Computed values

formula, space group, case, functional, remark, ω_max(Γ) [cm⁻¹]
AgZn5, F-43m, -, PET-OMAD-S (machine-learned potential), without LO-TO splitting, 332
InAl2, I4/mmm, -, DFT (PBEsol), without LO-TO splitting, 262
RuWPtAl, F-43m, -, PET-OMat-S (machine-learned potential), without LO-TO splitting, 279
Pb2SnZr3O9, Cmmm, -, MACE-MPA-0 (machine-learned potential), without LO-TO splitting, 767
Cs2KRbS6, Cm, -, PET-OMAD-S (machine-learned potential), without LO-TO splitting, 462
RhPt3, Pm-3m, "biaxial ε_∥ = +2.4%, (001) plane", DFT (r2SCAN), without LO-TO splitting, 198
LiIBr2, R-3m, -, PET-OMat-S (machine-learned potential), without LO-TO splitting, 205
MgNiGa, I4mm, -, PET-OMat-S (machine-learned potential), without LO-TO splitting, 287
C6H2Cl2O4, P21/c, at 3 GPa, rVV10, without LO-TO splitting, 3001
Ca4N2BrI, R-3m, -, PET-MAD-S 1.6 (machine-learned potential), without LO-TO splitting, 493
PdNi2Sn, P4/mmm, -, DFT (PBEsol), without LO-TO splitting, 249
Ag4BaAs2, R-3m, -, SevenNet-l3i5 (machine-learned potential), without LO-TO splitting, 140
CdHgSTe, P3m1, "biaxial ε_∥ = +0.5%, (11-20) plane", DFT (r2SCAN), without LO-TO splitting, 233
Hg3SnS4, Pm-3m, -, DFT (PBEsol), without LO-TO splitting, 242
RuNi7Ge4, P-3m1, -, SevenNet-0 (machine-learned potential), without LO-TO splitting, 256
PbSi7C2, Cm, -, PET-OMat-S (machine-learned potential), without LO-TO splitting, 743
Ti3ZrBi2P2, P3m1, -, PET-OMat-S (machine-learned potential), without LO-TO splitting, 394
FePtPd14, Amm2, -, EAM (force field), without LO-TO splitting, 223
Ba4Pd4Li3CdZn4, R3m, -, DFT (PBEsol), without LO-TO splitting, 344
Ti2N2S, Cmc21, +2% [001] uniaxial strain, DFT (PBEsol), without LO-TO splitting, 774
MnPd2Al4, R-3m, -, SevenNet-0 (machine-learned potential), without LO-TO splitting, 304
tantala, I4/mmm, -, DFT (PBEsol), without LO-TO splitting, 1044
Ti2Ir2Zn, P4/mbm, -, MACE-MPA-0 (machine-learned potential), without LO-TO splitting, 276
Cu5Al3, P3m1, -, DFT (PBEsol), without LO-TO splitting, 333